First-principles data

WC (space group P-6m2), structure type WC, tensile axis ∥ [2-1-13], other σij = 0 / r2SCAN / distance between the W-C neighbours that the load stretches most (at 0% tensile strain): 2.199 Å / distance between the W-C neighbours that the load stretches most (at 1% tensile strain): 2.216 Å / distance between the W-C neighbours that the load stretches most (at 2.5% tensile strain): 2.243 Å / distance between the W-C neighbours that the load stretches most (at 5% tensile strain): 2.289 Å / distance between the W-C neighbours that the load stretches most (at 7.5% tensile strain): 2.336 Å / distance between the W-C neighbours that the load stretches most (at 10% tensile strain): 2.384 Å